Simulation summary

formula	symmetry	case	functional	remark	surface energy σ [J m-2]	experiment
Ag	Fm-3m, no. 225	(1 1 1)-oriented surface, 4.7 Å thick film	SCC-DFTB (tight binding)	-	1.03	Ag (Fm-3m): mean surface energy = 1.1 J/m² (at the melting point)
TaGe2	P6_222, no. 180	(0001)-oriented surface, 9.0 Å thick film	SevenNet-l3i5 (machine-learned potential)	-	1.33	-
CdHgTe2	P3m1	(11-20) surface, 9.2 Å film	PBEsol+D3(BJ)	doubtful: it includes the strain energy of another functional's geometry	0.38	-
TiCuAl4	Amm2, no. 38	(0 1 0)-oriented surface, 3.9 Å thick film	GGA-PBE	-	1.46	-
PbCrO4	Cmmm, no. 65	(0 1 0)-oriented surface, 13.4 Å thick film	GGA-PBEsol	-	0.52	-
β-GaN	-	(1 1 0)-oriented surface, 9.5 Å thick film	GGA-PBEsol	-	1.95	-
hexagonal LaCl3	-	(0001)-oriented surface, 6.6 Å thick film	PET-OMat-S+D3(BJ) (machine-learned potential)	-	0.52	-
tetragonal WSi2	I4/mmm	(001) surface, 7.8 Å film	GGA-PBE	doubtful: it includes the strain energy of another functional's geometry	2.46	-
demicheleite-(I) (BiSI)	-	(0 1 0)-oriented surface, 4.2 Å thick film	LAK	doubtful: it includes the strain energy of another functional's geometry	0.17	-
δ′-NbN	P6_3/mmc, no. 194	(10-10)-oriented surface, 10.3 Å thick film	GGA-PBE	-	2.21	-
ordered Mg0.5Zn0.5Te	P3m1, no. 156	(11-20)-oriented surface, 11.2 Å thick film	PET-OMAD-S+D3(BJ) (machine-learned potential)	-	0.50	-
ordered Ge0.5Si0.5O2	Cmmm, no. 65	(0 1 0)-oriented surface, 9.2 Å thick film	GGA-PBE	-	1.02	-
RuIr	Pmmn, no. 59	(0 0 1)-oriented surface, 19.0 Å thick film	MACE-MPA-0 (machine-learned potential)	-	3.54	-
Al3P2As	P3m1	(11-20) surface, 3.9 Å film	PBE+D3	doubtful: it includes the strain energy of another functional's geometry	0.87	-
CdSb	Pbca, no. 61	(0 0 1)-oriented surface, 8.5 Å thick film	LDA	doubtful: it includes the strain energy of another functional's geometry	0.41	-
orthorhombic AgAlO2	-	(0 1 0)-oriented surface, 6.9 Å thick film	SevenNet-l3i5+D3(BJ) (machine-learned potential)	-	1.61	-
PdNiSi2	Pmn2_1, no. 31	(0 1 0)-oriented surface, 5.4 Å thick film	SevenNet-l3i5 (machine-learned potential)	-	1.36	-
Th	Fm-3m	(110) surface, 10.5 Å film	r²SCAN	-	1.36	-
stishovite (SiO2)	P42/mnm	(001) surface, 5.4 Å film	SevenNet-0 (machine-learned potential)	-	0.69	SiO2 (amorphous): mean surface energy = 0.27 J/m² (surface enthalpy)
ZrO2	C2/m, no. 12	(1 0 0)-oriented surface, 19.0 Å thick film	GGA-PBEsol	-	0.93	ZrO2 (phase not stated): mean surface energy = 0.6 J/m²
L10 CuNi	P4/mmm	(110) surface, 8.7 Å film	MEAM (force field)	-	1.57	-
ordered In0.5Ga0.25Al0.25Sb	Cm, no. 8	(0 1 0)-oriented surface, 6.8 Å thick film	GGA-PBE	-	0.43	-
RuNiSi2	P2_1, no. 4	(0 0 1)-oriented surface, 9.1 Å thick film	GGA-PBEsol	-	2.15	-
Ta2O5	Cmmm, no. 65	(0 1 0)-oriented surface, 13.1 Å thick film	WC	doubtful: it includes the strain energy of another functional's geometry	0.78	-